First-principles data

zinc-blende SiGe (F-43m), Cr on Si's site, an ordered alloy, charge 0, spin 1, about Td symmetry, nucleus: Si with 4 Ge at 2.40 Å, 5.53 Å from the atom with the most spin, mean of 6 alike / hybrid DFT (HSE06) (remark: may be spin-contaminated; the isotropic part lacks core polarization) / principal ²⁹Si hyperfine value (smallest in size) -0.05 MHz / principal ²⁹Si hyperfine value (middle in size) -0.12 MHz / principal ²⁹Si hyperfine value (largest in size) -0.54 MHz
B4 ZnO, Au_Zn, charge +1, Au relaxed off the site, no free-carrier scattering, 1e20 defects/cm³ / r2SCAN + T-matrix and Boltzmann transport (remark: this method missed its lab check on dopants that give free carriers; the longest shear waves are probably too slow; sensitive to a small gap between the defect's levels) / mean phonon-defect scattering rate from the mass change alone (0.5 THz) 0.054 ns⁻¹ / mean phonon-defect scattering rate from the mass change alone (1 THz) 1.1 ns⁻¹